r²SCAN predicts that a free-standing 1.07 nm diameter [0001] nanowire of Ti [P63/mmc] (24 atoms per repeat) (remark: not checked against measurements; magnetic here, unlike the bulk, perhaps spuriously) has a formation energy per atom relative to the parent bulk crystal at 0 K of 0.861 eV/atom and an excess energy per unit nominal surface area at 0 K of 2.13 J/m^2.